Simulation summary

Calculations on ordered ZnSe₀.₂₅S₀.₇₅ (Cm) with GGA-PBEsol yield a mean distance from S to its 4 nearest neighbours of 2.332 Å.
With GGA-PBEsol, we obtain for CdMgSSe₃Zn₂ (Cm) a mean distance from S to its 4 nearest neighbours of 2.441 Å and a mean distance from Se to its 4 nearest neighbours of 2.514 Å.
With r²SCAN, we obtain for S₄V₃ (C2/m) a mean distance from S to its 4 nearest neighbours of 2.400 Å.
With HSE06, we obtain for ordered MgTe₀.₂₅S₀.₇₅ (Amm2) a mean distance from S to its 4 nearest neighbours of 2.475 Å.